First-principles data

r²SCANh gives Mg₃Sn₂P₄Po (P1) a magnetic moment of 0.0 Bohr magnetons per atom.

r²SCAN+U+rVV10 predicts that ReNCl4 (I4) has a magnetic moment of 0.0 Bohr magnetons per atom.

r²SCAN+U gives LiNi₂MnO₆ (C2) a magnetic moment of 0.0 Bohr magnetons per atom.

r²SCAN+rVV10 gives holmium oxychloride (HoOCl) (P4/nmm) (remark: 4f moments left out) a magnetic moment of 0.0 Bohr magnetons per atom.

r²SCAN+rVV10 predicts that La₄Pb₃ (I4̄3d) has a magnetic moment of 0.0 Bohr magnetons per atom.

r²SCAN gives Mn₂Fe₂Cu (P4/mmm) a magnetic moment of 1.0 Bohr magnetons per atom.

r²SCAN+D4 gives SbBrCl₂ (Pnma) a magnetic moment of 0.0 Bohr magnetons per atom.

r²SCAN gives silver permanganate (AgMnO₄) (Cmcm) a magnetic moment of 0.0 Bohr magnetons per atom.

PBE gives Li2EuTe2 (P-3m1) a magnetic moment of 1.4 Bohr magnetons per atom.

r²SCAN gives GdNi₂RhB (P4/mmm) a magnetic moment of 1.5 Bohr magnetons per atom.

r²SCAN0 gives KYCl₄ (P2/c) a magnetic moment of 0.0 Bohr magnetons per atom.

r²SCAN gives Li₂NiMnO₄ (Imma) a magnetic moment of 0.1 Bohr magnetons per atom.

r²SCAN gives BaP₆Te (P2₁/m) a magnetic moment of 0.0 Bohr magnetons per atom.

r²SCAN gives NaSrBO3 (P21/c) a magnetic moment of 0.0 Bohr magnetons per atom.

r²SCAN+U+rVV10 gives cobalt sulfate (CoSO₄) (Pnma) a magnetic moment of 0.0 Bohr magnetons per atom.

r²SCAN gives LiLuTe₂ (P3̄m1) a magnetic moment of 0.0 Bohr magnetons per atom.

PBE predicts that Li₅BO₄ (Pmmn) has a magnetic moment of 0.0 Bohr magnetons per atom.

HSEsol predicts that Na₂AgP (Cmcm) has a magnetic moment of 0.0 Bohr magnetons per atom.

r²SCAN predicts that Sc₂Rh₃Sn₃ (P6₃/mcm) has a magnetic moment of 0.0 Bohr magnetons per atom.

r²SCAN+U predicts that brownmillerite-type Ca₂MnFeO₅ has a magnetic moment of 0.0 Bohr magnetons per atom.

r²SCAN gives Cs₂Mo₆O₁₉ (Fm3̄m) a magnetic moment of 0.0 Bohr magnetons per atom.

r²SCAN+D4 gives dibromogermane (GeH₂Br₂) (P1̄) a magnetic moment of 0.0 Bohr magnetons per atom.

r²SCAN gives Li₅Ga₄ (P3̄m1) a magnetic moment of 0.0 Bohr magnetons per atom.

r²SCAN gives Hg₃Cd (Fm3̄m) a magnetic moment of 0.0 Bohr magnetons per atom.